First-principles data

r2SCAN run on YReNi4 (space group F-43m) finished: magnetization M = 0.67 μ_B/atom
r2SCAN run on monoclinic HfMoSn2S8 (space group C2/m) finished: a = 12.61 Å, length of lattice vector b = 7.415 Å, length of lattice vector c = 7.077 Å, mass per unit volume = 4.616 g/cc, mean NN distance = 2.484 Å, conventional unit-cell parameter β = 123.3 degrees
r²SCAN+D3(BJ) run on Ga2TeSe (space group P63mc) (remark: without LO-TO splitting) finished: maximum zone-center phonon frequency (no LO-TO splitting) = 299 cm-1
HSE06 run on rhombohedral Sr2AsF (space group R-3m) (remark: doubtful) finished: hole effective mass m_h* harmonically averaged over directions = 0.658 m₀
r2SCAN run on orthorhombic Ce2YMn4Sn4 (space group Immm) (remark: doubtful: it includes the strain energy of another functional's geometry) finished: formation enthalpy = -0.39 eV atom⁻¹
MACE-MPA-0 (machine-learned potential) run on Fe (space group Fm-3m), +3.6% shear strain between [001] and [110] finished: strain energy E_s = 4.994 meV atom⁻¹, shearing stress (τ) = 4.310 GPa
HSE06 run on Cd4ZnS5 (space group I-4m2), -2.4% biaxial strain in the (001) plane, other dimensions held finished: theoretical lowest direct bandgap = 2.365 eV, median energy of optical transitions = 7.218 eV
OFR2 run on B19 WIr, uniaxial [001] strain of +2.4%, laterally clamped finished: density of states within about 0.2 eV of the Fermi energy = 0.682 states/eV per atom